Calculated properties

Q: What does PBEsol give for Oᵢ[0] in C₂Ru (No. 59) (24-atom cell)?
A: The near-Fermi-level density of states (DOS, window half-width ≈ 0.4 eV) is 0.428 states/eV per atom.

Q: What does r2SCAN give for S_{Pt}[0] in a sheet of PtS₂ (under +2% of biaxial strain in its plane, 36-atom cell)?
A: The ionisation energy is 5.8 eV.

Q: What does r2SCAN+rVV10 give for Al₆NbTa (No. 123)?
A: The near-Fermi-level density of states (DOS, window half-width ≈ 0.4 eV) is 0.131 states/eV per atom.

Q: What does PBE give for O_{N} (next to 1 C) in BrCN₃Y₂ (No. 65) (16.7% O)?
A: The calculated width of the largest electronic gap close to EF is 1.731 eV and the calculated energy gap between occupied and unoccupied states is 0.000 eV.

Q: What does PBEsol give for Va_{Te}[0] in PdTe₂ (No. 205) (24-atom cell, Te-rich) (remark: doubtful)?
A: The energy of formation is 1.9 eV.

Task: estimate the PBEsol result for As₂GaIn₃P₂ (No. 8).
Answer: calculated energy band gap 0.1 eV

Task: estimate the WC result for a thin (111)-oriented layer of NiTi₂ (about 10 Å thick, with W for the outermost Ti).
Answer: near-Fermi-level density of states (DOS, window half-width ≈ 0.2 eV) 1.251 states/eV per atom

Q: What does LDA give for a free-standing 2D crystal of 1T-Te₂Ti (5 layers)?
A: The near-Fermi-level density of states (DOS, window half-width ≈ 0.2 eV) is 0.519 states/eV per atom.

Task: estimate the rev-vdW-DF2 result for 10H-I₂Pb.
Answer: heat of formation -0.9 eV atom⁻¹
As measured, I2Pb (trigonal, P-3m1) has a formation enthalpy of -175.5 kJ/mol, or -0.6063 eV/atom (298 K).

Task: estimate the PBEsol result for AgP₂ (No. 14).
Answer: calculated energy band gap 0.6 eV

Q: What does PET-OMat-S (machine-learned potential) give for Be₂Co₄GaGe (No. 166)?
A: The lowest zone-center optical phonon frequency (negative if imaginary) is 125.2 cm⁻¹.

Task: estimate the LDA result for Ga2AlAsSb2 (F222).
Answer: near-Fermi-level density of states (DOS, window half-width ≈ 0.4 eV) 0.373 states/eV per atom

Q: What does r2SCAN+D3(BJ) give for In₂SeTe (No. 8)?
A: The a-axis lattice constant is 17.58 Å, the unit-cell edge length b is 4.182 Å, the cell length c is 7.190 Å, the theoretical density is 5.510 g/cm^3, the avg. NN distance rNN is 2.700 Å and the conventional unit-cell parameter β is 96.02 °.

Task: estimate the PBE result for AlBi₂FeO₆ (No. 146).
Answer: heat of formation -1.6 eV atom⁻¹

Q: What does PBE give for F_{O} (site 4 of 8) in Al₂NbO₈Ta (No. 1) (1 in 24)?
A: The net spin magnetization integrated over the cell is 1 μ_B and the largest on-site spin moment is 0.696 μ_B.

Q: What does PBEsol give for Cd_{Ga} in GaSe₄V (No. 82) (20% Cd)?
A: The a-axis lattice constant is 5.460 Å, the cell length c is 10.17 Å, the average of the 4 shortest interatomic distances from the doping site is 2.625 Å and the relative change in volume per atom is 0.727 %.